Simulation summary

Hf in place of one N atom 4.3 Å below the TiN(100) surface (Hf relaxes off the site) was studied in r²SCAN+rVV10 on rescaled rev-vdW-DF2 geometries (remark: the same calculation in rev-vdW-DF2 missed its lab check on pure metals), where its E_subst(Hf_N) relative to Hf(s) and NH3(g) − 3/2 H2 equals 11.89 eV. one Nb atom replacing an Si atom in the topmost plane of the CsCl-type RuSi(110) surface terminated by both Ru and Si was studied in BEEF-vdW on rescaled rev-vdW-DF2 geometries (remark: the same calculation in rev-vdW-DF2 missed its lab check on pure metals), where its reaction energy ΔE for host + Nb(s) → Nb-substituted host + Si(s) equals 0.54 eV and its solute segregation energy (zero at the corresponding site 4.2 Å deep, negative where this site is more stable) equals -0.07 eV. Within r²SCAN+rVV10 on rescaled rev-vdW-DF2 geometries, a single Sn-for-Si substitution 2.6 Å under the mixed Si–Ti termination of Ti5Si3(0001) (remark: the same calculation in rev-vdW-DF2 missed its lab check on pure metals; the slab may have a lower magnetic state) is found to have a substitution energy referenced to solid α-Sn and solid Si of 1.45 eV and a solute segregation energy (zero at the corresponding site 5.1 Å deep, negative where this site is more stable) of -0.04 eV. Within BEEF-vdW on rescaled rev-vdW-DF2 geometries, a single scandium solute atom on a substitutional site 4.6 Å below the (10-10) surface of ruthenium (remark: the same calculation in rev-vdW-DF2 missed its lab check on pure metals) is found to have a reaction energy ΔE for host + Sc(s) → Sc-substituted host + Ru(s) of -0.41 eV.